Computed values

NiCuIn4 [P4/mmm, No. 123] by DFT-r2SCAN → near-Fermi-level density of states (DOS, window half-width ≈ 0.2 eV) 0.340 states/eV per atom
Rh5Zn4Si [P4/mmm, No. 123], (110) surface plane, 4.2 Å film by DFT-HSE06 (remark: doubtful) → near-Fermi-level density of states (DOS, window half-width ≈ 0.2 eV) 0.514 states/eV per atom